{"compound": "CuSi2P3", "space_group": "No. 9", "method": "r²SCAN", "theoretical density [g cm⁻³]": 3.30, "energy above the convex hull of competing phases [meV/atom]": -100, "cohesive energy [eV atom⁻¹]": 4.17}
{"compound": "SrAgVO4", "space_group": "No. 14", "method": "r²SCAN", "theoretical density [g cm⁻³]": 5.15, "energy above the convex hull of competing phases [meV/atom]": 6, "cohesive energy [eV atom⁻¹]": 5.37}
{"compound": "Yb3InO", "space_group": "Pm-3m", "method": "revTPSS", "theoretical density [g cm⁻³]": 10.13, "N(EF) [per eV per atom]": 2.48}
{"compound": "Mg3Co2", "space_group": "No. 127", "method": "r²SCAN", "theoretical density [g cm⁻³]": 3.78, "cohesive energy [eV atom⁻¹]": 2.69, "N(EF) [per eV per atom]": 0.384}